Computed values

| Compound | System | Method | Remark | E$_{a}$(vacancy hop) − E$_{a}$(Ta self-hop), from barrier difference minus vacancy binding [eV] |
|---|---|---|---|---|
| Sb substituting for Ta in amorphous Cu$_{50}$Ta$_{50}$ | arithmetic mean over sites | RPBE on r²SCAN geometries | the same calculation in r2SCAN missed its lab check; a learned potential made the glass; only 2 sites gave a value; sites were chosen for an easy hop of the host's atom | -0.39 |